{"formula": "Zn_Si defect near the interface between amorphous SiO2 and the amorphous InGaZnO4 beneath it", "case": "layer: amorphous SiO2, distance from interface 1: 2.3 Å, bonded atoms: 4 O", "xc": "HSE06", "remark": "one site in one model; this method missed its lab check", "isotropic O-17 hyperfine coupling of the atom with the most spin (charge state +2) [MHz]": -42.7}
{"formula": "O_i point defect near the interface of a-Al2O3 on a-InGa3Zn2O8", "case": "4.4 Å past interface 1 into the amorphous InGa3Zn2O8, for q = +2 bound to 1 In + 2 O, for q = -2 bound to 1 Ga + 1 In + 1 Zn", "xc": "HSE06", "remark": "one site in one model; its depth differs with its charge; this method missed its lab check", "isotropic O-17 hyperfine coupling of the atom with the most spin (charge state +1) [MHz]": -51.3}
{"formula": "O interstitial (O_i) near the interface, m-HfO2(001) on a-SiO2", "case": "2.2 Å into the monoclinic HfO2 from interface 1, bonded to 2 Hf + 1 O at charge +2, bonded to 2 Hf + 1 Si at charge -2", "xc": "HSE06", "remark": "one site in one model; the defect moves or rebonds away from this site; its depth differs with its charge; this method missed its lab check", "isotropic O-17 hyperfine coupling of the atom with the most spin (charge state -1) [MHz]": -59.7}
{"formula": "In-site Cu with added H close to the a-HfO2/a-In2O3 interface", "case": "3.2 Å into the a-In2O3 from interface 1", "xc": "HSE06", "remark": "one site in one model; this method missed its lab check", "isotropic O-17 hyperfine coupling of the atom with the most spin (charge state +4) [MHz]": -53.3}
{"formula": "Zn_Hf defect near the interface between amorphous HfO2 and the amorphous InGaZnO4 beneath it", "case": "layer: amorphous HfO2, distance from interface 2: 2.6 Å, bonded atoms: 6 O", "xc": "HSE06", "remark": "one site in one model; this method missed its lab check", "isotropic O-17 hyperfine coupling of the atom with the most spin (charge state +1) [MHz]": -42.5}
{"formula": "F_i point defect near the interface of a-HfO2 on a-In3GaZn2O8", "case": "0.6 Å from interface 2 in a-HfO2, bonded to 1 Hf for q = +1 and to 2 Hf for q = -1", "xc": "HSE06", "remark": "one site in one model; this method missed its lab check", "isotropic O-17 hyperfine coupling of the atom with the most spin (charge state 0) [MHz]": -46.1}
{"formula": "interstitial O near the interface of SiO2 on Si(001) (model 3)", "case": "2.4 Å into the amorphous SiO2 from interface 1, bonded to 2 Si at charge 0, bonded to 2 Si at charge -2", "xc": "HSE06", "remark": "one site in one model; the defect moves or rebonds away from this site; its depth differs with its charge; this method missed its lab check", "isotropic O-17 hyperfine coupling of the atom with the most spin (charge state -1) [MHz]": -42.5}
{"formula": "O_i point defect near the interface of a-HfO2 on a-Al2O3", "case": "at a depth of 4.4 Å in amorphous HfO2 from interface 2, bonded to 1 Hf + 2 O for q = +2 and to 3 Hf for q = -2", "xc": "HSE06", "remark": "one site in one model; this method missed its lab check", "isotropic O-17 hyperfine coupling of the atom with the most spin (charge state +1) [MHz]": -50.0}
{"formula": "near-interface O interstitial in the o-Hf0.5Zr0.5O2(100)/a-Al2O3 stack", "case": "0.6 Å into the orthorhombic Hf0.5Zr0.5O2 from interface 1, bonded to 1 Al + 1 Hf + 1 O + 1 Zr at charge +2, bonded to 1 Al + 1 Hf + 1 Zr at charge -2", "xc": "HSE06", "remark": "one site in one model; this method missed its lab check", "isotropic O-17 hyperfine coupling of the atom with the most spin (charge state +1) [MHz]": -53.3}